Simulation summary

When Ta2SiC [P63/mmc] is calculated with r2SCAN, the per-atom electron population of the occupied Ta(5d) states is 4.0, the Ta 5d-band center vs. E_F (occupied states) is -3.82 eV, the per-atom electron population of the occupied Si(3p) states is 2.8, the Si 3p-band center vs. E_F (occupied states) is -3.66 eV, the per-atom electron population of the occupied C(2p) states is 3.3 and the C 2p-band center vs. E_F (occupied states) is -5.18 eV.

When RhTa3 [Pm-3n] is calculated with r2SCAN, the per-atom electron population of the occupied Ta(5d) states is 4.0, the Ta 5d-band center vs. E_F (occupied states) is -2.45 eV, the per-atom electron population of the occupied Rh(4d) states is 8.1 and the Rh 4d-band center vs. E_F (occupied states) is -3.41 eV.

When CuBaP2O7 [P-1] is calculated with r2SCAN+U, the per-atom electron population of the occupied Ba(5p) states is 6.0, the barycentre of the filled part of the Ba 5p band referenced to the valence band edge E_v is -10.10 eV, the per-atom electron population of the occupied Cu(3d) states is 9.2, the barycentre of the filled part of the Cu 3d band referenced to the valence band edge E_v is -3.06 eV, the per-atom electron population of the occupied P(3p) states is 1.1 and the barycentre of the filled part of the P 3p band referenced to the valence band edge E_v is -5.23 eV.

We ran r2SCAN+rVV10 on Bi2SnTe [P4/nmm] and found that its per-atom electron population of the occupied Sn(5s) states is 1.9, its Sn 5s-band center vs. E_F (occupied states) is -6.46 eV, its per-atom electron population of the occupied Sn(5p) states is 2.0, its per-atom electron population of the occupied Bi(6s) states is 1.9, its Bi 6s-band center vs. E_F (occupied states) is -10.87 eV and its per-atom electron population of the occupied Bi(6p) states is 3.1.

We ran r2SCAN on GaAu2Y3 [P4/mmm] and found that its per-atom electron population of the occupied Ga(4p) states is 2.4 and its Ga 4p-band center vs. E_F (occupied states) is -2.01 eV.

We ran r2SCAN on Au2In2Bi [Cmc21] and found that its per-atom electron population of the occupied Au(5d) states is 9.6, its Au 5d-band center vs. E_F (occupied states) is -5.01 eV, its per-atom electron population of the occupied In(5s) states is 1.4, its In 5s-band center vs. E_F (occupied states) is -5.10 eV, its per-atom electron population of the occupied In(5p) states is 1.9 and its In 5p-band center vs. E_F (occupied states) is -3.70 eV.

When AgBiC2O6 [C2/c] is calculated with r2SCAN, the per-atom electron population of the occupied C(2p) states is 1.4, the barycentre of the filled part of the C 2p band referenced to the valence band edge E_v is -6.72 eV, the per-atom electron population of the occupied O(2p) states is 4.8 and the barycentre of the filled part of the O 2p band referenced to the valence band edge E_v is -4.05 eV.

When Li2ThSnCl8 [P-1] is calculated with r2SCAN+rVV10, the per-atom electron population of the occupied Cl(3p) states is 5.4 and the barycentre of the filled part of the Cl 3p band referenced to the valence band edge E_v is -2.43 eV.